- Ni2Ge in P-62m, Al substituting for Ge (site 1 of 2), 1 in 9: r²SCAN lattice constant a 6.553 Å, lattice constant c 2.807 Å, mean distance from the doped site to its 9 nearest neighbours 2.400 Å, change in volume per atom -1.043 %
- RuRh$_2$Pd in #166, (11$\bar{2}$0)-oriented surface, 4.0 Å thick film: r2SCAN+SOC work function 4.39 eV
- Pt2CuIn in I4/mmm: GGA-PBEsol elastic constant C13 172.3 GPa, elastic constant C33 252.7 GPa, elastic constant C44 74.73 GPa, Poisson's ratio (Hill average) 0.357, longitudinal speed of sound in a polycrystal 4.255 km/s, transverse speed of sound in a polycrystal 2.003 km/s
- Sr$_3$NiAl$_3$Ge$_2$ in #157, V$_{Ge}^{0}$ center, 27-atom supercell: r²SCAN density of states within about 0.4 eV of the Fermi level 0.399 states/eV per atom
- ScFe$_4$Al$_8$ in #139, Sc$_{Fe}^{0}$ center, 26-atom cell, chemical potentials of the pure elements: GGA-PBEsol formation energy 2.00 eV
- Ti$_4$Pt$_4$GeSi$_3$ in #121, Pt$_{Ti}^{0}$ center (site 2 of 2), 24-atom supercell: r²SCAN mean outward shift of the defect site's first shell of neighbours 0.039 Å, largest shift of a host atom 0.107 Å
- Pd$_2$SiGe$_5$P$_4$ in #1: r²SCAN density of states within about 0.4 eV of the Fermi level 0.118 states/eV per atom, energy of mixing from PdSi3P2 and PdGe3P2 in the P1 structure 16.50 meV/atom
- SrY2O4 in Cmcm: LDA (remark: doubtful: it includes the strain energy of another functional's geometry) formation energy -3.72 eV/atom
- Mg$_3$SnSTe$_3$ in #8: r²SCAN formation energy -0.87 eV/atom
- Hf$_4$C$_2$SiGe in #187, (11$\bar{2}$0)-oriented surface, 8.1 Å thick film: HSE (remark: doubtful: it includes the strain energy of another functional's geometry) surface energy 2.32 J/m2
- CrMn2Si in Fm-3m, (110) surface, 3.9 Å film: GGA-PBEsol (remark: doubtful) mean distance to the nearest neighbour 2.300 Å, distance between the film's outermost nuclei 2.306 Å, shortest distance between two atoms 2.267 Å
- MgMnAu2 in P4/mmm, (110) surface, 11.3 Å film: mBEEF net magnetic moment 1.13 μB/atom
- TiSn$_2$S$_2$SeTe$_3$ in #1: r2SCAN+D3(BJ) density of states within about 0.4 eV of the Fermi level 0.407 states/eV per atom, energy of mixing from Ti3S2SeTe3 and Sn3S2SeTe3 in the R3 structure 30.95 meV/atom
- Pb$_3$S$_2$Se in #71, (100)-oriented surface, 8.4 Å thick film: r²SCAN ionization energy 4.75 eV
- Cd$_2$Hg$_3$Te$_5$ in #8: HSE calculated widest gap near the Fermi level 0.517 eV, calculated gap between filled and empty levels 0.517 eV
- Cs$_2$OsO$_2$Cl$_4$ in #139, (100)-oriented surface, 3.6 Å thick film: HISS (remark: doubtful: it includes the strain energy of another functional's geometry) surface energy 0.13 J/m2
- Zr$_3$TiS$_8$, nanosheet: HSE calculated widest gap near the Fermi level 1.600 eV, calculated gap between filled and empty levels 1.600 eV
- Zn$_2$SiO$_5$ in #8, Al$_{Zn}$ center, 1 of 8 replaced: SOGGA substitution energy -3.34 eV
- TiMnO4 in I-4m2, (100) surface, 7.4 Å film: GGA-PBEsol surface energy 0.74 J/m2
- Ta$_5$MoIr$_6$ in #8, middle impurity pair: SCAN+rVV10 (remark: doubtful: it includes the strain energy of another functional's geometry) interaction energy of the pair (negative for attraction) 0.076 eV
- BeCN2 in I-42d, (110) surface, 8.1 Å film: HSEsol electron affinity 1.52 eV
- Cd2Zn2S3Se in P3m1: HSE06@PBE calculated band gap 2.15 eV
- InTaO3 in C2/m, (010) surface, 8.3 Å film: GGA-PBEsol electron affinity 2.99 eV
- Pd$_2$Ge in #139: HSE calculated band gap 0.00 eV